1. ordered RhSn$_{0.25}$Si$_{0.75}$ in Pm, #6: r2SCAN meta-GGA states at the Fermi level per eV per atom of its element (Rh 4d) 0.52, states at the Fermi level per eV per atom of its element (Sn 5s) 0.056, states at the Fermi level per eV per atom of its element (Sn 5p) 0.31, states at the Fermi level per eV per atom of its element (Si 3p) 0.25
2. AgAuMg$_{4}$Pt$_{2}$ in R$\bar{3}$m, #166: r2SCAN meta-GGA states at the Fermi level per eV per atom of its element (Pt 5d) 0.21, states at the Fermi level per eV per atom of its element (Ag 4d) 0.036, states at the Fermi level per eV per atom of its element (Au 5d) 0.055
3. As$_{2}$EuMn$_{2}$ in P$\bar{3}$m1, #164: r2SCAN meta-GGA states at the Fermi level per eV per atom of its element (Eu 5d) 0.14, states at the Fermi level per eV per atom of its element (Eu 4f) 0.34, states at the Fermi level per eV per atom of its element (Mn 3d) 0.10, states at the Fermi level per eV per atom of its element (As 4s) 0.001, states at the Fermi level per eV per atom of its element (As 4p) 0.033
4. half-Heusler PtSnU: r2SCAN meta-GGA states at the Fermi level per eV per atom of its element (U 6d) 0.064, states at the Fermi level per eV per atom of its element (U 5f) 0.82, states at the Fermi level per eV per atom of its element (Pt 5d) 0.026, states at the Fermi level per eV per atom of its element (Sn 5s) 0.00, states at the Fermi level per eV per atom of its element (Sn 5p) 0.024
5. IrSiZn$_{2}$ in P6$_{3}$/mmc, #194: r2SCAN meta-GGA states at the Fermi level per eV per atom of its element (Ir 5d) 0.20, states at the Fermi level per eV per atom of its element (Zn 3d) 0.007, states at the Fermi level per eV per atom of its element (Si 3p) 0.24
6. Ba$_{3}$Ge$_{4}$In$_{4}$ in Immm, #71: r2SCAN meta-GGA states at the Fermi level per eV per atom of its element (Ba 5d) 0.22, states at the Fermi level per eV per atom of its element (In 5s) 0.12, states at the Fermi level per eV per atom of its element (In 5p) 0.19, states at the Fermi level per eV per atom of its element (Ge 4s) 0.063, states at the Fermi level per eV per atom of its element (Ge 4p) 0.21
7. Pd4Cu3Al in I4/mmm: r2SCAN meta-GGA states at the Fermi level per eV per atom of its element (Pd 4d) 0.15, states at the Fermi level per eV per atom of its element (Cu 3d) 0.13, states at the Fermi level per eV per atom of its element (Al 3p) 0.36
8. Co$_{3}$N$_{3}$Nb$_{2}$V$_{4}$ in C2/c, #15: r2SCAN meta-GGA states at the Fermi level per eV per atom of its element (Nb 4d) 0.75, states at the Fermi level per eV per atom of its element (V 3d) 0.91, states at the Fermi level per eV per atom of its element (Co 3d) 0.71, states at the Fermi level per eV per atom of its element (N 2p) 0.094
9. Ca2Au4Al3 in Cmce: r2SCAN meta-GGA states at the Fermi level per eV per atom of its element (Ca 3d) 0.37, states at the Fermi level per eV per atom of its element (Au 5d) 0.073, states at the Fermi level per eV per atom of its element (Al 3p) 0.45
10. Ca$_{2}$Pd$_{2}$Zn$_{3}$ in C2/m, #12: r2SCAN meta-GGA states at the Fermi level per eV per atom of its element (Ca 3d) 0.44, states at the Fermi level per eV per atom of its element (Pd 4d) 0.13, states at the Fermi level per eV per atom of its element (Zn 3d) 0.007
11. Sc4AuCSb in Cmcm: r2SCAN meta-GGA states at the Fermi level per eV per atom of its element (Sc 3d) 0.61, states at the Fermi level per eV per atom of its element (Au 5d) 0.062, states at the Fermi level per eV per atom of its element (C 2p) 0.044, states at the Fermi level per eV per atom of its element (Sb 5s) 0.002, states at the Fermi level per eV per atom of its element (Sb 5p) 0.057
12. La2Ni4RhSi3 in P-4m2: r2SCAN meta-GGA states at the Fermi level per eV per atom of its element (La 5d) 0.60, states at the Fermi level per eV per atom of its element (La 4f) 0.093, states at the Fermi level per eV per atom of its element (Ni 3d) 0.79, states at the Fermi level per eV per atom of its element (Rh 4d) 1.29, states at the Fermi level per eV per atom of its element (Si 3p) 0.51